Compound	Symmetry	System	Method	Result
In₂Ga₂PAs₃	P3m1	6 GPa	HSE06 hybrid DFT	calculated smallest direct gap 0.847 eV
Ti₆ZnSn₂	P6̄2m	-	HSE06 hybrid DFT	volume 17.9 Å³ per atom